First-principles data

compound	space group	case	functional	remark	result
ordered Hf$_{0.5}$Zr$_{0.5}$O$_2$	Pc, monoclinic	La-on-Hf substitution next to H at an interstitial site (La$_{\mathrm{Hf}}$–H$_{\mathrm{i}}$), polar orthorhombic phase, Hf and Zr in alternate (001) planes, charge 0, atom: O with 1 H at 0.98 Å, 1 Hf at 2.11 Å, 1 Zr at 2.28 Å and 1 La at 2.46 Å, 1.0 Å from the defect	HSE06 ΔSCF on r2SCAN geometries	such values missed their lab check	O 1s binding energy shift with respect to the corresponding site in the pristine bulk 2.22 eV; O 1s BE shift referenced to the mean over O sites in the pristine host 1.98 eV
amorphous In-Zn oxide (In:Zn = 1:5)	-	O atom (bonded to 1 In and 3 Zn; 3.81 Å from the defect) at an O vacancy holding two H (charge 0; as two H on metals; the missing O was bonded to 2 In and 2 Zn; nearest metals Zn at 2.1 Å, Zn at 2.1 Å, In at 2.2 Å, In at 2.8 Å and Zn at 3.2 Å)	LAK on r2SCAN geometries	such values missed their lab check; a learned potential made the glass	¹⁷O quadrupolar coupling constant C_Q 1.86 MHz
perovskite-type BaTiO$_3$ in which strontium replaces 1 of the barium atoms and zirconium replaces 1 of the titanium atoms in 8 formula units	-	single SQS, zero stress, space group R3m	r2SCAN+rVV10	not checked against measurements	average bond length at the Ba sites 2.845 Å; minimum Ba bond distance d$_{min}$ 2.752 Å; Ba effective coordination number 11.9; largest Ba displacement magnitude u$_{max}$ from ideal positions 0.11 Å; average bond length at the Sr sites 2.791 Å; minimum Sr bond distance d$_{min}$ 2.669 Å
slab of GaN with Si$_3$N$_4$-covered polar faces	-	N vacancy (charge +3; 5.1 Å into the amorphous Si3N4 from the interface at the Ga face (0001) of GaN; nearest its centre are N at 2.6 Å, Si at 2.7 Å and N at 2.8 Å) in a stack	PBEsol on HSE06 geometries	atoms' shifts narrowly missed their lab check; one small model of the interface; includes a wider rearrangement of the stack; a lower structure may be missing	N 1s ΔBE due to the defect (initial state, single atom, r = 2.6 Å from the defect centre) 1.61 eV; Si 2p ΔBE due to the defect (initial state, single atom, r = 2.7 Å from the defect centre) 1.33 eV; N 1s ΔBE due to the defect (initial state, single atom, r = 2.8 Å from the defect centre) 1.14 eV; initial-state N 1s binding-energy shift caused by the defect (one atom 3.0 Å from the defect's centre, the 4th highest in value of 4 sorts there) 0.32 eV; defect-induced initial-state N 1s binding-energy shift for one atom 3.0 Å from the defect center (3rd highest value among 4 site types at that distance) 0.84 eV; defect-induced N 1s XPS binding energy shift in the initial-state approximation for an atom located 3.0 Å from the center of the defect, ranked 2nd of the 4 types there in descending order of value 0.98 eV
clean Co(0001) surface	-	reacted HI (split into I (on Co) and H (on Co)), adsorbed at an areal density of 1.19/nm²	r2SCAN on r2SCAN+rVV10 geometries	other products may be lower	work function of the adsorbate-covered surface 4.75 eV
Zn_Hf point defect close to the interface of amorphous HfO$_2$ on amorphous InGa$_3$Zn$_2$O$_8$	-	5.6 Å from interface 2 in a-HfO$_2$, coordinated by 7 O	HSE06 hybrid DFT	one site in one model	net spin magnetic moment in charge state -2 0.00 μ_B; shortest bond distance from the Zn atom, to a neighbouring O, charge state -2 1.939 Å; net atomic charge on the Zn atom from IAO population analysis, charge state -2 1.53 e
BAs	F$\bar{4}$3m, cubic	[100] tensile test at a constant confining pressure of 8 GPa, other stresses relaxed, stress and strain measured from the hydrostatically compressed state	r2SCAN meta-GGA	-	min. B-As distance at max. stress (neighbors defined at zero strain) 2.24 Å; largest separation of initially neighbouring boron and arsenic atoms at the highest stress reached 2.24 Å
Ta(CH$_3$O)$_4$(NH)* dissociation into Ta(CH$_3$O)$_3$(NH)* + CH$_3$O* on the nitrogen-terminated (10$\bar{1}$1) surface of ε-TaN	-	-	rev-vdW-DF2	this method missed its lab check; the barrier may be too low, as DFT didn't follow the whole path	intrinsic activation energy of the surface step, from the adsorbed reactant 0.13 eV
InGaZnO$_4$	P2/m, monoclinic	Sn-on-In substitution next to a W-on-In substitution (Sn$_{\mathrm{In}}$–W$_{\mathrm{In}}$), with cation order, pair on In (6×O, ⟨d⟩ = 2.19 Å) and In (6×O, ⟨d⟩ = 2.19 Å), m = 1 μB (q = +3), 2 μB (q = +2), metastable structure for q = +3	DD-r2SCAN	the pair isn't bound at some charges	triple donor level (3+/2+) above E$_v$ 2.66 eV; triple donor level (3+/2+) below E$_c$ 1.42 eV
HfO2	Pca21	F on O's site next to Ti on Hf's site, charge +2, spin 1/2, on the O site with 3 Hf at a mean 2.10 Å, about C1 symmetry, nucleus: F with 2 Hf at 2.10 to 2.22 Å and 1 Ti at 2.47 Å, part of the defect, 2.77 Å from the atom with the most spin	HSE06 hybrid DFT	the electron may be partly the host's own	∫(ρ↑ − ρ↓) dV over the atom's Voronoi cell -0.002 electrons
gas-phase SiHCl$_3$ + Ga(CH$_3$)$_3$ ligand-exchange product complex before dissociation into SiHCl$_2$CH$_3$ and Ga(CH$_3$)$_2$Cl	-	total electron spin 0	ωB97X-D3(BJ)	-	distance between the Ga and Cl atoms that become bonded in the reaction 2.20 Å; gallium-chlorine bond order from Mayer analysis for the bond that the reaction forms 0.92
Mn substituting for Cu at the coincidence interface of Al-terminated θ-CuAl2(001) with Ti(0001)	-	solute coverage 1 atom per 1.08 nm², 3:15 coincidence cell, 15° rotation, Ti strained 0.1% and -3.6%	DFT (PBEsol)	the same calculation in r2SCAN missed its lab check; an idealized interface, with no sites tried inside the Ti; the partner has distorted; the interface was relaxed in a higher electronic state; the conductor would break within itself first; the fracture surfaces are metastable	Rice-Wang ΔW$_{sep}$ per solute, solute retained on the cleaved CuAl$_2$ surface (< 0 embrittling) 0.01 eV
reaction Al(C2H5)2(Cp)* → Al(C2H5)(Cp)* + C2H5* on Al/Cu-terminated η2-CuAl(001) (axes b < c < a)	-	-	rev-vdW-DF2	this method puts whole depositions too far uphill; an adsorbate's ring lies on the surface, and has nearly left its metal	energy change of the surface reaction, each species adsorbed on its own -0.23 eV
reaction Sc(acac)3* → Sc(acac)2* + acac* on Al/Sc-terminated Al3Sc(111) precovered with 3.4 C2H5 per nm²	-	2.03 nm² cell, acac: acetylacetonate	harmonic transition-state theory on RPBE//rev-vdW-DF2	the layer rearranges into a higher form than its reference, and a lower one may exist; DFT didn't follow the whole path; may be too fast, as any rise to the separated fragments isn't counted; the reactant is unbound in this method, so this means little	log10(k$_f$/s⁻¹) at 200 °C 8.9; log10(k$_f$/s⁻¹) at 300 °C 9.7; log10(k$_f$/s⁻¹) at 400 °C 10.3
gaseous AlCl2(NiPr2)	-	name: dichloro(diisopropylamido)aluminium	binary-encounter-Bethe (BEB) theory on Hartree-Fock orbitals with an ωB97M-V threshold	this method missed its lab check	maximum total EI cross section 26.0 Å²
(101) surface of α-cristobalite SiO$_2$ with 4.9 Q³ silanols/nm²	-	those unreacted O-H bonds that were held in place (3 per cell) around the step O-HfCl3* + MeNH2 → O-HfCl2(NHMe)* + HCl (earlier: HfCl4 binds at O-H and loses Cl as HCl), simulation cell of 1.6 nm²	finite-field PBEsol	not checked against measurements; another conformer than in r2SCAN+rVV10; the product may have lower forms; each bond is taken as a local mode	sum of the infrared intensities of their stretching vibrations after the step, for light polarized along the surface normal 30 km/mol
the reaction SiH3SiH2* → SiH3* + SiH2* on Ru/Si-terminated CsCl-type RuSi(110) precovered with 8.2 Si per nm²	-	0.97 nm² cell	rev-vdW-DF2	not checked against measurements; the surface itself rearranges; an adsorbed state may be short-lived; a pose with a barely broken bond is lower	energy change of the surface reaction, each species adsorbed on its own -0.97 eV
N2 adsorbed on bare bixbyite In2O3(111)	-	coverage 0.56 per nm², intact	r2SCAN+rVV10	-	surface distortion energy 0.00 eV; molecular deformation energy on adsorption 0.00 eV; adsorbate-surface interaction energy E$_{int}$ at the adsorbed geometry -0.24 eV; ΔE$_c$,nl on adsorption (nonlocal dispersion term) -0.11 eV; ΔE$_{ZPE}$ on adsorption 0.02 eV; highest harmonic ν̃ of the adsorbate 2420 1/cm
bare β-Si3N4(10-10)	-	C atom (bonded to 3 H and N; one of 2 alike) of intact adsorbed SiMe3(NMe2), coverage 0.76 per nm²	r2SCAN ΔSCF on r2SCAN+rVV10 geometries	its lab check passed, but had no case like this; a bond of the surface opens	binding energy E$_b$ of the carbon 1s level with respect to the vacuum level of the surface without adsorbates (calibrated to one measured line) 292.25 eV
reaction TiF4(g) + 1/2 H2(g) + NH3(g) → TiN(s) + 4 HF(g)	-	-	optB88-vdW//rev-vdW-DF2	this method missed its lab check, putting depositions too far uphill	reaction energy (electronic) 2.89 eV; Gibbs reaction energy at 200 °C, all gases at 1 bar each 2.02 eV; Gibbs reaction energy at 300 °C, all gases at 1 bar each 1.85 eV; Gibbs reaction energy at 400 °C, all gases at 1 bar each 1.67 eV
amorphous mixed oxide of indium, gallium and zinc in the atomic proportions 4:1:1	-	O atom (bonded to 3 In; 2.67 Å from the defect) at an O vacancy holding one H (charge +1; as H on metal; the missing O was bonded to 2 In, 1 Ga and 1 Zn; nearest metals Ga at 1.9 Å, In at 2.3 Å, Zn at 2.5 Å, In at 2.7 Å and In at 3.9 Å)	HSE06 on r2SCAN geometries	such values missed their lab check; a learned potential made the glass	¹⁷O quadrupolar coupling constant C_Q 5.61 MHz
gas-phase dissociation MgPhCl⁺ (rearranged) → MgPh + Cl⁺	-	-	ωB97M-V//ωB97X-D3(BJ)	not checked against measurements	ΔE$_{diss}$(0 K) 9.58 eV
gas-phase metathesis reaction Sb(N(CH$_3$)$_2$)3 + Al(CH$_3$)$_3$ ⟶ Sb(N(CH$_3$)$_2$)2(CH$_3$) + Al(N(CH$_3$)$_2$)(CH$_3$)$_2$	-	-	r2SCAN-D4//ωB97X-D3(BJ)	not checked against measurements	Δ$_r$H(298 K) -62.6 kJ/mol
decomposition of surface-bound CH$_3$Br to surface-bound CH$_3$ and Br on Si-terminated ZrSi$_2$(021) (c < a < b)	-	-	r2SCAN+rVV10//rev-vdW-DF2	not checked against measurements	energy change of the surface reaction, each species adsorbed on its own -2.62 eV
the gas-phase abstraction Si(CH3)3(N(CH3)2) + CF3 → Si(CH3)3(N(CH2)(CH3)) + CHF3	-	-	PBE0-D3(BJ)//ωB97X-D3(BJ)	the same calculation in ωB97M-V missed its lab check on activation energies	activation enthalpy at 298 K relative to the separated reactants on the doublet surface -4.2 kJ/mol
the gas-phase dissociative electron attachment e⁻ + CoCp(CO)(NMe3) → CoCp(NMe3)⁻ (as loosely held pieces) + CO	-	-	B2GP-PLYP-D3(BJ)//ωB97X-D3(BJ)	not checked against measurements; a ground state's spin is unsure; spin-contaminated	E$_{th}$ (thermochemical, 0 K) 1.19 eV
Rh(acac)(CO)$_2$* → Rh(acac)(CO)* + CO* step on rhodium (111) bearing 11.4 Al per nm²	-	1.57 nm² cell, acac: acetylacetonate	harmonic transition-state theory on optB88-vdW//rev-vdW-DF2	the same calculation in rev-vdW-DF2 missed its lab check on clean surfaces' barriers; the surface itself rearranges; a bond is so stretched that an adsorbate may be little more than its pieces; it may split as it lands; the layer has a lower arrangement that the search missed; the search may have missed a lower arrangement of the layer; may be too fast, as any rise to the separated fragments isn't counted	log10(k$_f$/s⁻¹) at 200 °C 4.9; log10(k$_f$/s⁻¹) at 300 °C 6.2; log10(k$_f$/s⁻¹) at 400 °C 7.2
gas-phase silylation ScCp2Cl + SiH4 → Sc(SiH3)CpCl + CpH	-	-	ωB97M-V//ωB97X-D3(BJ)	not checked against measurements; the saddle lies below the separated products	ΔH‡ (298 K, singlet path, vs. separated reactants) 145.0 kJ/mol
Hf	P6$_3$/mmc, hexagonal	Ir at an interstitial site (Ir$_{\mathrm{i}}$)	r2SCAN meta-GGA	-	magnetic moment on the Ir atom 0 μ_B; Ω$_{rel}$ 24.1 Å³; minimum Ir-Hf distance 2.49 Å
amorphous Ga$_2$O$_3$ (a-Ga$_2$O$_3$)	-	Ga atom (bonded to 5 O; 3.87 Å from the defect) at an O vacancy (charge 0; the missing O was bonded to 3 Ga; nearest metals Ga at 1.4 Å, Ga at 1.5 Å, Ga at 2.8 Å, Ga at 3.2 Å and Ga at 3.3 Å)	r2SCAN meta-GGA	such values missed their lab check; a learned potential made the glass	C_Q (e²qQ/h) of ⁷¹Ga 10.7 MHz; electric field gradient asymmetry parameter 0.77
HfSiO4	I41/amd	N on O's site next to N on O's site, charge +1, spin 1/2, about C1 symmetry, nucleus: Si with 3 O at 1.60 to 1.61 Å and 1 N at 1.78 Å, 1.78 Å from the atom with the most spin	HSE06 hybrid DFT	a lower, rearranged state exists; the isotropic part lacks core polarization	²⁹Si a$_{iso}$ 22.0 MHz; anisotropic HF interaction constant b for ²⁹Si (defined by A∥ = a + 2b) -0.69 MHz
hydroxylated anatase TiO2(001), with 4.7 terminal OH per nm²	-	surface Ti atom (bonded to 4 O, and to 2 F of the adsorbate; 1.7 Å below the adsorbate-free surface's top heavy atom) beside reacted NF3 (split into NO (with O from the slab, with no bond to the surface) and 3 × F (on Ti)), coverage 0.78 per nm²	r2SCAN ΔSCF on r2SCAN+rVV10 geometries	its lab check passed, but had no case like this; the real surface's full reconstruction is left out; its calibration, in a metal, may not carry over; other products may be lower; less sure, as electrons probably drifted into a level that the hole pulls down; less sure for a transition metal in a compound	binding energy E$_b$ of the titanium 2p3/2 level with respect to the vacuum level of the surface without adsorbates (calibrated to one measured line) 463.98 eV